CaAs [P-62m], at 300 K by r2SCAN+rVV10 => lattice thermal conductivity (a) 5.7 W/(m K), lattice thermal conductivity (b) 5.7 W/(m K), lattice thermal conductivity (c) 5.4 W/(m K)
orthorhombic PrOs₂B₂ [Fddd, no. 70] by r2SCAN => rms displacement at 298 K (B, a) 0.088 Å, rms displacement at 298 K (B, b) 0.074 Å, rms displacement at 298 K (B, c) 0.080 Å
tetragonal Be₂TeSe [P-4m2, no. 115] by r2SCAN => electronic permittivity 6.28, ionic permittivity 1.75, refractive index 2.51, birefringence 0.003, reflectance below the gap 0.185, electronic polarisability 12.1 Å³ per formula unit
orthorhombic Y₆MgAl₅ [Cmmm, no. 65] by r2SCAN => highest phonon energy 35 meV